Computed values

cubic SrMgLaIn (F-43m) / hybrid DFT (HSE06) / DOS within ~0.2 eV of EF 0.522 states/eV per atom / average vF 4.062 10⁵ m/s
tetragonal WPd₃(100) (I4/mmm), 7.7 Å film / WC / DOS within ~0.2 eV of EF 0.785 states/eV per atom
orthorhombic Pd₆NiAl₂(010) (Fmmm), 10.3 Å film / hybrid DFT (HSE06) / DOS within ~0.2 eV of EF 0.420 states/eV per atom
Y4HfRh5 (P4/mmm), (110) surface, 4.7 Å film / DFT (r2SCAN) (remark: doubtful) / DOS within ~0.2 eV of EF 0.651 states/eV per atom